Compound; Space group; Case; Functional; Remark; Result
monoclinic HfO₂; P2₁/c; O vacancy defect, global-minimum configuration found for each charge state; HSE06; not checked against measurements; "lowest principal value of the elastic dipole (positive if it expands the crystal) (charge +2, Fermi level at the valence band top) -5.3 eV; middle principal value of the elastic dipole (positive if it expands the crystal) (charge +2, Fermi level at the valence band top) 3.1 eV; highest principal value of the elastic dipole (positive if it expands the crystal) (charge +2, Fermi level at the valence band top) 5.5 eV"
amorphous In-Ga oxide (In:Ga = 1:5); -; "O atom (bonded to 3 Ga; 3.45 Å from the defect) at interstitial H (charge -1; as H on metal; nearest metals Ga at 1.6 Å, Ga at 2.6 Å, Ga at 3.1 Å, Ga at 3.2 Å and Ga at 3.3 Å)"; HSE06 on r2SCAN geometries; "such values missed their lab check; a learned potential made the glass; usually not the lowest form at this charge"; quadrupole coupling C_Q of ¹⁷O 5.52 MHz
H-covered Ge(001)-2×1; -; reaction SiCl2(g) + H* → SiHCl2* (insertion in a surface bond) at a surface Sn atom next to Ge, 2.56 nm² cell; r2SCAN+rVV10; not checked against measurements; "activation barrier (from the adsorbed state) 0.49 eV; transition-state energy (relative to the separated reactants) -0.33 eV; reverse barrier 1.88 eV"
Ti(OMe)4 adsorbed on bare cubic TaN(100), distorted; -; coverage 0.65 × 10¹⁴ cm⁻², molecular state; vdW-DF2; "the same calculation in r2SCAN+rVV10 missed its lab check; the clean slab has a lower form in this method; the thin slab distorts; counts from the monomer, though the vapour can be largely dimers; the surface is metastable, as it has a lower form"; adsorption energy (negative if bound) -3.85 eV
AlNi; Pm-3m; compressed along the [111] axis, cell otherwise free to relax; r2SCAN; past the first instability in r2SCAN; "stiffness of the softest long-wavelength acoustic wave (at 12% compressive strain) 4.9 GPa; stiffness of the softest long-wavelength acoustic wave (at 20% compressive strain) -89.2 GPa; stiffness of the softest long-wavelength acoustic wave (at 30% compressive strain) -349.4 GPa"
Ti-doped polar orthorhombic Hf₀.₅Zr₀.₅O₂ (Pca2₁) with Ti on 6.25% of cation sites; -; (111) film, -3% biaxial strain, Hf₁₅Zr₁₅Ti₂O₆₄ SQS cell, homogeneous polarization switching via the tetragonal phase; r2SCAN+rVV10; -; "mean travel of the anions relative to the cations 0.607 Å; effective charge of an anion over its travel -1.98 e"
C atom adsorbed on Mo(110) at an O precoverage of 10.7 nm⁻²; -; slab area 1.12 × 10⁻¹⁴ cm² per cell; optB88-vdW//rev-vdW-DF2; "the same calculation in rev-vdW-DF2 missed its lab check on clean surfaces; the layer has a lower arrangement that the search missed"; "formation energy (against CH4(g) and H2(g)) 1.13 eV; change in adsorption energy from the clean surface (positive if weaker) 0.20 eV"
one Al atom filling a monovacancy 4.6 Å beneath the Nb(110) surface; -; -; rev-vdW-DF2; this method missed its lab check on pure metals; substitution energy (Al taken from solid Al, Nb returned to solid Nb) -0.68 eV
Al(N(CH₃)₂)F₂ adsorbate on Al₃Ta(110) with Al termination; -; -; rev-vdW-DF2; this method missed its lab check; "adsorption energy (negative if bound) -2.75 eV; formation energy (against Al(s), CH4(g), NH3(g), HF(g) and H2(g)) -3.73 eV"
dehydrated a-SiO₂ (strained, exposed Si sites, 1.4 free OH nm⁻²); -; "F atom (bonded to Si of the surface; one of 2 alike) of reacted HfF4 (split into F2Hf (on O) and 2 × F (on Si)), surface coverage 0.69 nm⁻²"; r2SCAN+rVV10; "one small patch, and a learned potential made the glass; the surface is metastable, as it has a lower form; other products may be lower"; "bond length F-Si (to the surface) 1.57 Å; height above the adsorbate-free surface's top heavy atom -0.4 Å"
OH⁻ attack on a Hf(OH)₃-OHf(OH)₃ cluster representing HfO₂ with Hf–O bond rupture in aqueous medium; -; 1 further explicit water, etchant at 1 mol/L, hydrolysis; ωB97M-V/C-PCM//B3LYP-D4; "this method missed its lab check; the metal has fewer neighbors than in many solids, so may react far more easily than its film; the metal may hold too few waters; with so few waters the separated reactants lie too high, so the etchant seems too reactive; ωB97M-V's barriers on metals are below measured ones; forms with a further bridge, which can be much lower, were left out"; "Gibbs energy barrier at 25 °C (largest rise from the reactants or any minimum reached first) 77.8 kJ/mol; log10 of the Eyring rate per bond in s⁻¹ (25 °C, 1 mol/L of etchant) -0.8"
bare Pt(111); -; "reaction Hf(NMe2)4 → C8H23HfN4* + H* (by C-H scission; Hf(NMe2)4 = tetrakis(dimethylamido)hafnium) at a full inhibitor layer of (dimethylamino)trimethylsilane (bound by SiMe3(NMe2) → SiC5H14N* + ½ H2; 1.8 per nm²), less one molecule per cell,, 1.67 nm² cell"; r2SCAN+rVV10; -; "reacting C-H distance at the transition state 1.61 Å; reacting H-Pt distance at the transition state 1.61 Å; reacting C-Pt distance at the transition state 3.19 Å"
OZn; -; vanadium on the Zn site, charge state +3, free-carrier scattering neglected, directionally averaged; HSE06 (partly with r2SCAN force constants) + T-matrix and Boltzmann transport; "the same calculation in r2SCAN missed its lab check on dopants that give free carriers; the defect's scattering is probably a little low"; "threshold defect concentration (lowering the lattice thermal conductivity at 300 K by 10%) 6.4e+18 cm⁻³; threshold defect concentration (lowering the lattice thermal conductivity at 300 K by 50%) 1.1e+20 cm⁻³"
OH⁻ attack on a Si(OH)₂F-OSi(OH)₃ cluster representing SiO₂ with Si–O bond rupture in aqueous medium; -; 1 further explicit water, etchant at 1 mol/L, associative path; r2SCAN-D4/SMD//B3LYP-D4; "this method missed its lab check; with so few waters the separated reactants lie too high, so the etchant seems too reactive"; "Gibbs energy of the reactant complex relative to the separated reactants (25 °C) -69.8 kJ/mol; Gibbs energy of the first transition state relative to the separated reactants (Si-O forms and H transfer, 25 °C) -25.9 kJ/mol; Gibbs energy of the intermediate relative to the separated reactants (adduct, 25 °C) -62.7 kJ/mol; Gibbs energy of the second transition state relative to the separated reactants (Si-O breaks, 25 °C) -27.3 kJ/mol; Gibbs energy of the product complex relative to the separated reactants (25 °C) -55.8 kJ/mol"
InGaZnO₄ in the amorphous phase; -; "O atom (bonded to 2 In and 1 Ga; 2.57 Å from the defect) at interstitial H (charge -1; as H on metal; nearest metals Ga at 1.8 Å, In at 1.9 Å, Ga at 2.7 Å, Zn at 3.0 Å and In at 3.1 Å)"; LAK on r2SCAN geometries; "such values missed their lab check; a learned potential made the glass; usually not the lowest form at this charge"; quadrupole coupling C_Q of ¹⁷O 5.38 MHz
amorphous TiO₂ surface with an OH density of 4.1 nm⁻²; -; "reaction O-H* + TiCl4 → O-TiCl3* + HCl at a full inhibitor layer of aniline (bound by aniline + OH* → C6H6N* + H2O; 2.7 per nm²), less one molecule per cell,, 1.46 nm² of surface per supercell"; r2SCAN+rVV10; one patch of a glass that a learned potential made; "Bader charge of the reacting H atom at the transition state 0.53 e; Bader charge of the reacting Ti atom at the transition state 2.17 e; Bader charge of the reacting Cl atom at the transition state -0.60 e"